r2SCAN+rVV10 predicts that the etch step (*O)2SiF2 + CH3F(g) → (*O)SiF3 + *OCH3 (CH3F breaking the Si-O back bond) on amorphous SiO2 with 4.1 F per nm² (at the Si that starts bonded to F at 1.56, F at 1.58, O at 1.60 and O at 1.61 Å, whose 1.61 Å bond breaks, 1.45 nm² cell) (remark: one patch of a glass that a learned potential made; one site of one small amorphous model; the surface is metastable, as it has a lower form) has a zero-point correction to the activation barrier (from the adsorbed state) of -0.03 eV, a zero-point correction to the transition-state energy (relative to the separated reactants) of -0.01 eV, a zero-point correction to the adsorption energy before reaction of 0.03 eV and a zero-point correction to the reaction energy (from the separated reactants to the product) of 0.07 eV.
transition-state theory with Eckart tunneling on ωB97M-V//ωB97X-D3(BJ) gives Si(CH₃)₄ + OH → Si(CH₂)(CH₃)₃ + H₂O (abstraction, gas phase) a log10 of the rate constant in cm³ molecule⁻¹ s⁻¹ (100 °C, high-pressure limit) of -12.1, a log10 of the rate constant in cm³ molecule⁻¹ s⁻¹ (200 °C, high-pressure limit) of -12.1, a log10 of the rate constant in cm³ molecule⁻¹ s⁻¹ (300 °C, high-pressure limit) of -12.0 and a log10 of the rate constant in cm³ molecule⁻¹ s⁻¹ (400 °C, high-pressure limit) of -11.9.
LC-ωPBE-D3(BJ)/SMD//B3LYP-D4 predicts that Si–C bond cleavage by aqueous OH⁻ in the low-k organosilicate cluster model SiF₃-CH₃ (extra explicit waters: 4, etchant: 1 M, mechanism: associative) (remark: this method missed its lab check; in ωB97M-V/SMD it lies below a neighboring minimum, so is no barrier from that side) has a Gibbs energy of the first transition state relative to the separated reactants (Si-O forms and H transfer, 25 °C) of 36.0 kJ/mol.
HSE06-D3(BJ)//r2SCAN+rVV10 predicts that the etch reaction HfF4(s) + 4 HBr(g) → HfBr4(g) + 4 HF(g) of bulk HfF4 in C2/c (remark: only r2SCAN+rVV10 has a lab check's verdict) has an overall reaction energy per atom removed of 2.79 eV.
r2SCAN with HSE06 band edges gives a Na-for-Al substitution (Na_Al) in YAl₃N₄ in Cm, No. 8 (ordered alloy structure, 2a position with 4 bonds to N averaging 1.95 Å in the host, growth conditions minimizing the defect formation energy, μ − μ(element) = 0 eV for Na and -2.23 eV for Al) (remark: the host itself is unstable; the chemical potentials are unsure; not converged with the cell's size; not checked against measurements) a formation energy with Fermi level at valence band top (charge 0) of 3.26 eV, a formation energy with Fermi level at valence band top (charge -1) of 4.51 eV, a formation energy with Fermi level at valence band top (charge -2) of 6.02 eV and a formation energy with Fermi level in mid gap of 2.31 eV.
r2SCAN ΔSCF on r2SCAN+rVV10 geometries gives an O atom (bonded to C, and to Si of the surface; O-C 1.20 Å, O-surface Si 1.95 Å) of intact adsorbed W(CO)6 on p(2×2) asymmetric-dimer reconstruction of clean Si(100) (coverage 0.85 × 10¹⁴ cm⁻²) (remark: its lab check passed, but had no case like this; at best metastable, as a reacted form is lower; less sure, as electrons probably drifted into a level that the hole pulls down) a core-level O 1s binding energy (from the vacuum level of the adsorbate-free surface, calibrated to one measured line) of 538.72 eV.
HISS predicts that N on O's site in amorphous InGaZnO4 (mean over sites, Fermi level at the conduction band minimum, against ½N2 and ½O2) (remark: a learned potential made the glass; not checked against measurements, and a related check on crystals missed; a single hole may be bound too weakly) has a formation energy (charge 0) of 4.79 eV.
ωB97X-D3(BJ) gives gaseous Ge(OMe)2 (name: dimethoxogermanium) a shortest Ge-O distance (center to ligand) of 1.768 Å, a longest Ge-O distance (center to ligand) of 1.794 Å and a O-Ge-O angle of 98 degrees.
r2SCAN+rVV10 gives an α-In2Se3-type monolayer of Ga2Se3 (at -1% biaxial strain, relaxed from a polar start, fourfold metal below and sixfold above) (remark: not checked against measurements) a lattice constant of 3.738 Å, a thickness between its outer atomic planes of 6.32 Å, a height of the middle anion above the metals' mean of 0.357 Å, an out-of-plane 2D polarization (positive upward) of -11.62 pC/m, an electrostatic potential step (vacuum above minus below) of -1.313 V and a mean in-plane 2D stress (positive if tensile) of -1.47 N/m.
HSE06 + Boltzmann transport with a constant mean free path gives L21 ScPt₂Sn (DFT-r2SCAN optimised crystal structure) (remark: not checked against measurements; the lattice has imaginary phonons at 295 K in one or more functionals) a transverse orbital magnetoresistance Δρ/ρ (averaged over three axes, with field times mean free path at 100 T nm) of 1.7 %, a transverse orbital magnetoresistance Δρ/ρ (averaged over three axes, with field times mean free path at 1000 T nm) of 45 %, a longitudinal orbital magnetoresistance Δρ/ρ (averaged over three axes, with field times mean free path at 100 T nm) of 0.90 % and a longitudinal orbital magnetoresistance Δρ/ρ (averaged over three axes, with field times mean free path at 1000 T nm) of 19 %.
r2SCAN meta-GGA predicts that tetragonal P42/nmc ZrO₂ co-doped with Sc on 3.12% of cation sites and Cl on 1.56% of anion sites (fully relaxed Zr₃₁ScO₆₃Cl supercell, one special quasi-random structure) (remark: not checked against measurements; the tetragonal cell is distorted, and is tetragonal only on average; the atoms moved further after the cell was relaxed, which leaves some stress) has a mean optical permittivity of 4.99.
transition-state theory on RPBE gives a single Mo adatom on Ir-substituted Co(0001) (Ir in 1/4 of the top layer) (remark: not checked against measurements; functionals disagree on its spin; the added element's arrangement is assumed) a rate per path of hopping in the easiest direction (25 °C) of 580000 s⁻¹, a rate per path of hopping in the easiest direction (100 °C) of 1.3e+07 s⁻¹, a rate per path of hopping in the easiest direction (250 °C) of 4.6e+08 s⁻¹ and a rate per path of hopping in the easiest direction (400 °C) of 3.3e+09 s⁻¹.